First-principles data

We ran r2SCAN+rVV10 on BaErCuSe3 (Cmcm) and found that its per-axis rms displacement of Ba atoms from equilibrium at 298 K is 0.106 Å, its per-axis rms displacement of Er atoms from equilibrium at 298 K is 0.088 Å, its per-axis rms displacement of Cu atoms from equilibrium at 298 K is 0.119 Å and its per-axis rms displacement of Se atoms from equilibrium at 298 K is 0.091 Å.

We ran r2SCAN meta-GGA on MgHgS2 (R3m) and found that its per-axis rms displacement of Mg atoms from equilibrium at 298 K is 0.128 Å, its per-axis rms displacement of Hg atoms from equilibrium at 298 K is 0.178 Å and its per-axis rms displacement of S atoms from equilibrium at 298 K is 0.129 Å.

When TiSnO4 (I-4m2) is calculated with r2SCAN meta-GGA, the per-axis rms displacement of Ti atoms from equilibrium at 298 K is 0.072 Å, the per-axis rms displacement of Sn atoms from equilibrium at 298 K is 0.060 Å and the per-axis rms displacement of O atoms from equilibrium at 298 K is 0.085 Å.

We ran r2SCAN meta-GGA on Mn11Pd21 (P4/mmm) and found that its per-axis rms displacement of Mn atoms from equilibrium at 298 K is 0.081 Å and its per-axis rms displacement of Pd atoms from equilibrium at 298 K is 0.077 Å.

We ran r2SCAN meta-GGA on Zr5GaSn3 (P63/mcm) and found that its per-axis rms displacement of Zr atoms from equilibrium at 298 K is 0.072 Å, its per-axis rms displacement of Ga atoms from equilibrium at 298 K is 0.077 Å and its per-axis rms displacement of Sn atoms from equilibrium at 298 K is 0.074 Å.

We ran r2SCAN meta-GGA on tetragonal HfS (I41md, tetragonal) and found that its per-axis rms displacement of Hf atoms from equilibrium at 298 K is 0.054 Å and its per-axis rms displacement of S atoms from equilibrium at 298 K is 0.061 Å.

We ran r2SCAN meta-GGA on orthorhombic O4SiSr2 (Fddd, orthorhombic) and found that its per-axis rms displacement of Sr atoms from equilibrium at 298 K is 0.095 Å, its per-axis rms displacement of Si atoms from equilibrium at 298 K is 0.082 Å and its per-axis rms displacement of O atoms from equilibrium at 298 K is 0.106 Å.

When monoclinic Gd2O7Si2 (P21/c, monoclinic) is calculated with r2SCAN meta-GGA, the per-axis rms displacement of Gd atoms from equilibrium at 298 K is 0.071 Å, the per-axis rms displacement of Si atoms from equilibrium at 298 K is 0.065 Å and the per-axis rms displacement of O atoms from equilibrium at 298 K is 0.082 Å.

We ran r2SCAN+U on orthorhombic BaGd2NiO5 (Immm, orthorhombic) and found that its per-axis rms displacement of Ba atoms from equilibrium at 298 K is 0.098 Å, its per-axis rms displacement of Gd atoms from equilibrium at 298 K is 0.063 Å, its per-axis rms displacement of Ni atoms from equilibrium at 298 K is 0.075 Å and its per-axis rms displacement of O atoms from equilibrium at 298 K is 0.090 Å.

We ran r2SCAN meta-GGA on spinel CdIn2O4 (Fd-3m) and found that its per-axis rms displacement of Cd atoms from equilibrium at 298 K is 0.083 Å, its per-axis rms displacement of In atoms from equilibrium at 298 K is 0.072 Å and its per-axis rms displacement of O atoms from equilibrium at 298 K is 0.080 Å.

When monoclinic Ag3RbS2 (C2/m, monoclinic) is calculated with r2SCAN meta-GGA, the per-axis rms displacement of Rb atoms from equilibrium at 298 K is 0.157 Å, the per-axis rms displacement of Ag atoms from equilibrium at 298 K is 0.172 Å and the per-axis rms displacement of S atoms from equilibrium at 298 K is 0.138 Å.

When Cu2Al2Se3S (C2) is calculated with r2SCAN meta-GGA, the per-axis rms displacement of Cu atoms from equilibrium at 298 K is 0.128 Å, the per-axis rms displacement of Al atoms from equilibrium at 298 K is 0.095 Å, the per-axis rms displacement of Se atoms from equilibrium at 298 K is 0.094 Å and the per-axis rms displacement of S atoms from equilibrium at 298 K is 0.094 Å.

When rocksaline MgMoN2 is calculated with r2SCAN meta-GGA, the per-axis rms displacement of Mg atoms from equilibrium at 298 K is 0.060 Å, the per-axis rms displacement of Mo atoms from equilibrium at 298 K is 0.039 Å and the per-axis rms displacement of N atoms from equilibrium at 298 K is 0.055 Å.

When rhombohedral AlCo5O8 (R-3m, rhombohedral) is calculated with r2SCAN+U, the per-axis rms displacement of Co atoms from equilibrium at 298 K is 0.056 Å, the per-axis rms displacement of Al atoms from equilibrium at 298 K is 0.058 Å and the per-axis rms displacement of O atoms from equilibrium at 298 K is 0.063 Å.

When cubic CN3Ti4 (Pm-3m, cubic) is calculated with r2SCAN meta-GGA, the per-axis rms displacement of Ti atoms from equilibrium at 298 K is 0.056 Å, the per-axis rms displacement of C atoms from equilibrium at 298 K is 0.056 Å and the per-axis rms displacement of N atoms from equilibrium at 298 K is 0.057 Å.

We ran r2SCAN meta-GGA on CaZr(BO3)2 (R-3) and found that its per-axis rms displacement of Ca atoms from equilibrium at 298 K is 0.085 Å, its per-axis rms displacement of Zr atoms from equilibrium at 298 K is 0.068 Å, its per-axis rms displacement of B atoms from equilibrium at 298 K is 0.076 Å and its per-axis rms displacement of O atoms from equilibrium at 298 K is 0.088 Å.